Calculated properties

| compound | symmetry | case | theory | remark | result |
|---|---|---|---|---|---|
| SnTlAlHgBr4 | Cm | - | r2SCAN+D3(BJ) | - | formation enthalpy -0.73 eV per atom |
| CaRu2Sb2 | I4/mmm | on the lattice of LaRu2Sb2 | r2SCAN | - | product of resistivity and electron mean free path along the c direction 16.93 10⁻¹⁶ Ω m² |
| RbKO | P42/mmc | - | r2SCAN | - | harmonic mean of the directional hole effective masses 3.176 m_e |
| Bi2Te5 | C2/m | - | LDA | - | volume per atom 34.9 A^3/atom |
| SnAu2MgBa | I-4m2 | - | HSE06 | - | softest optical mode frequency at q = 0 (negative if unstable) 55.08 cm⁻¹ |
| IrNbTaV | F-43m | on the lattice of TiTaNbIr | HSE06 | - | computed Eg 0.00 eV |
| AgCu3Cs4 | Pmm2 | +2% biaxial strain in the (001) plane | BEEF-vdW | - | softest optical mode frequency at q = 0 (negative if unstable) 19.51 cm⁻¹ |
| GaAl2In2N4As | Imm2 | - | PBEsol | - | formation enthalpy -0.46 eV per atom |
| TlRb4F5 | I4 | - | r2SCAN | - | static dielectric constant κ 10.4 |
| InTa2 | I4/mmm | on the lattice of V2In | PET-OMat-S (machine-learned potential) | - | softest optical mode frequency at q = 0 (negative if unstable) 174.3 cm⁻¹ |
| PtTi4 | R-3m | - | PBEsol | - | density of states within about 0.2 eV of the Fermi energy 1.363 states/eV per atom; Hill shear modulus 62.78 GPa; Hill-averaged Young's modulus 165.4 GPa; elastic tensor component C11 228.5 GPa; elastic tensor component C12 121.6 GPa; elastic tensor component C13 98.75 GPa |
| Nb4SiC2Sb | P-6m2 | - | PBEsol | - | elastic tensor component C33 298.2 GPa; elastic tensor component C44 140.7 GPa; Poisson's ratio (Hill) 0.301; vL (polycrystal) 6.494 km/s; transverse elastic wave velocity in the polycrystal 3.463 km/s; θD from elastic constants 471.5 K |
| HgRb2Se2 | I4/mmm | - | PBEsol | - | calculated density 4.273 g/cc; average nearest-neighbor distance 2.819 Å; a-axis lattice constant 4.918 Å; mean Rb-site bond distance (CN = 5) 3.470 Å |
| HfTi4S10 | C2/m | - | rVV10 | - | volume per atom 20.2 A^3/atom |
| SnLaRbBr6 | P312 | -1% biaxial strain in the (11-20) plane | r2SCAN | - | strain energy per atom 0.247 meV atom⁻¹; average in-plane stress (tensile positive) -0.094 GPa |
| Zn6SeTe5 | R3 | - | HSE06 | - | computed Eg 2.04 eV |
| YBa2SbO6 | R-3 | - | r2SCAN | - | formation enthalpy -3.02 eV per atom |
| SiC | P3m1 | +3% biaxial strain in the (11-20) plane, other dimensions held | HSE06 | - | softest optical mode frequency at q = 0 (negative if unstable) 167.6 cm⁻¹ |
| Hf2TaNbGe2 | P-4m2 | - | HSE06 | - | volume per atom 18.2 A^3/atom |
| Cu2BeBr2Cl2 | Fmm2 | - | GFN1-xTB (tight binding) | - | transverse elastic wave velocity in the polycrystal 1.649 km/s; θD from elastic constants 193.1 K |
| Sn3SeS5 | R3 | - | r2SCAN+D3(BJ) | - | computed Eg 1.58 eV |
| ZnNiPtHf | F-43m | - | PET-OMat-S (machine-learned potential) | - | formation enthalpy -0.66 eV per atom |
| AgY2Cd | P4/mmm | on the lattice of MgY2Ag | HSE06 | without LO-TO splitting | top zone-centre optical mode 144 cm⁻¹ |
| Hg6S5Se | P31m | - | PBEsol | doubtful: two programs disagree under PBEsol | volume per atom 25.9 A^3/atom |
| SnAuPd2 | Fm-3m | - | LDA | doubtful: it includes the strain energy of another functional's geometry | formation enthalpy -0.38 eV per atom |
| Mn2Sr2OTe2F2 | I4/mmm | -0.5% uniaxial strain along [110] | r2SCAN+rVV10 | - | net magnetization 0.00 Bohr magnetons per atom |
| GaAlMg3Se6 | R3m | +1.5% uniaxial strain along [1-100] | rVV10 | - | softest optical mode frequency at q = 0 (negative if unstable) 21.14 cm⁻¹ |
| HfMgSiO5 | Cc | on the lattice of MgTiSiO5 | HSE06+BSE | - | Eb (lowest direct exciton) 0.820 eV; refractive index at λ = 589 nm from the Bethe–Salpeter equation 1.898 |
| K3PS3 | R3m | - | SevenNet-l3i5 (machine-learned potential) | - | softest optical mode frequency at q = 0 (negative if unstable) 49.18 cm⁻¹ |
| GaNaAs | C2/m | at 1.5 GPa | r2SCAN | without LO-TO splitting | top zone-centre optical mode 271 cm⁻¹ |
| RuCo2Si2 | I4/mmm | +1% biaxial strain in the (001) plane | PET-OMat-S (machine-learned potential) | - | volume per atom 12.5 A^3/atom |
| TaSiP2 | Amm2 | - | HSE06 | - | computed Eg 0.00 eV |